First-principles data

* heavily Mg-doped Si₃Ge (P-4m2) with 6.25% substitution on the Ge sublattice (7.5×10²⁰ cm⁻³), non-SOC calculation, ordered alloy host at its undoped r2SCAN lattice constants, periodic neutral impurity array: HSE06 on r2SCAN geometries (remark: not checked against measurements; its carriers are neither clearly free nor bound) dopant-induced CB edge shift (host-core reference) 0.101 eV, unfolded spectral weight of the conduction band minimum 90 %, Mg contribution to the conduction band minimum 1.2 %
* γ-InSe (R3m) with 2 at.% of the Se sublattice occupied by N (3.4×10^20 cm^-3), no SOC, bulk layered, periodic neutral dopants at the undoped r2SCAN+rVV10 lattice constants, 3m site beside 3 In, lower half of the layer in z: TASK on r2SCAN+rVV10 geometries (remark: not checked against measurements; another form is close in energy, and other methods may prefer it; its carriers are neither clearly free nor bound; the valence band edge is ill-defined) ΔE on doping, lowest split VBM level (minority spin) -0.242 eV, spectral weight of the lowest-energy component of the split valence band maximum in the minority-spin channel 40 %, doping-induced valence-band-edge shift ΔEv for the second-lowest split component (minority spin) 0.222 eV, share of the valence-band-edge spectral weight in its second-lowest split component (minority spin) 57 %
* perovskite modification of KTaO₃, (110) film at +2% biaxial strain, space group Cmm2: r2SCAN+rVV10 (remark: not checked against measurements) fraction of O character at the top of the valence band 1, normalized projection of the CBM onto Ta atoms 0.94
* wurtzite GaN (space group P6₃mc), complex of a native Ga interstitial and a B atom occupying a Ga lattice site, charge 0, Cs symmetry, local vibrational mode: the 2nd highest of 4, mostly of atoms other than the defect's B: DFT-r2SCAN ω_harm 794 cm⁻¹, harmonic LVM frequency for ¹⁵N instead of ¹⁴N at one nitrogen located 1.32 Å from the defect boron 776 cm⁻¹
* cubic GaP, complex of a P vacancy and a Cd atom occupying a Ga lattice site, charge +1, spin 1/2, about Cs symmetry, nucleus: Ga with 3 P at 2.31 to 2.32 Å, 4.3 Å from the atom with the most spin: DFT-HSE06 (remark: this charge is never the stable one; the isotropic part lacks core polarization) gallium-69 hyperfine parameter along the principal axis of weakest coupling 7.40 MHz, ⁶⁹Ga principal hyperfine coupling constant (second largest in magnitude) 7.52 MHz, ⁶⁹Ga principal hyperfine coupling constant (largest in magnitude) 79.9 MHz
* MoSi2 (space group I4/mmm), dissolved Nb, rich limits set by the pure elements or spontaneous vacancies, ignoring other compounds: optB86b-vdW on r2SCAN geometries (remark: the same calculation in r2SCAN missed its lab check; may not be converged with the cell's size; this route is in doubt) Q (V_Mo mechanism, equilibrium, Mo-rich, from the most stable site) 9.56 eV, activation energy for Mo-vacancy-mediated diffusion at equilibrium under Si-rich conditions, referenced to the most stable site 8.18 eV
* hexagonal La₂O₃ (space group P-3m1), complex of a N atom occupying an O lattice site and a N atom occupying an O lattice site, charge -1, spin 1/2, on the O site with 6 La at a mean 2.73 Å and the O site with 4 La at a mean 2.39 Å, about Cs symmetry, nucleus: N with 4 La at 2.34 to 2.39 Å, part of the defect, 3.12 Å from the atom with the most spin: PBEsol on HSE06 geometries (remark: this charge is never the stable one) isotropic part of the nitrogen-14 hyperfine tensor 3.47 MHz, ¹⁴N anisotropic hyperfine constant b (A∥ = a + 2b) 6.15 MHz, quadrupolar coupling constant CQ for nitrogen-14 1.33 MHz, Voronoi atomic spin population ρ 0.136 electrons
* O vacancy with 2 N in place of 2 O beside it near the interface of SiO2 on the polar faces of GaN, 0.7 Å inside the a-SiO₂ layer, measured from interface 1 with the Ga-face (0001) of GaN: TASK (remark: one site in one model; a metastable level in HSE06; involves a charge at which two N have bonded as N2 or its anion; the defect moves or rebonds away from this site; includes a wider rearrangement of the stack; its depth differs with its charge; the same calculation in HSE06 missed its lab check) ε(+3/+2) − E_VBM, GaN 1.04 eV